Calculated properties

compound	system	functional	density of states within about 0.2 eV of the Fermi level [states/eV per atom]	spin polarisation near the Fermi level [%]	largest spin moment on one atom [μB]
BaRhTeO6	(11-20) surface slab, thickness t ≈ 8 Å (ordered-cell indices), S substitution at the outermost O sites	r²SCAN	0.217	91.92	0.221